tetragonal Pt-Al compound Pt5Al (P4/mmm, no. 123) by RPA@r²SCAN (remark: doubtful: it includes the strain energy of another functional's geometry) → ΔHf -0.43 eV atom⁻¹
monoclinic Ba-Ag-Ni-Al compound BaAgNiAl5 (C2/c, no. 15) by MACE-MPA-0 (machine-learned potential) → ΔHf -0.31 eV atom⁻¹